Crystal  Space group  Functional  Volume [Å³/atom]
Sn₂S₃Se  P2₁/m, #11  PBE+D3(BJ)  23.2